First-principles data

We ran PBE on InScO3 (space group P2/m) and found that its avg. NN distance at the In site (7 neighbors) is 2.318 Å.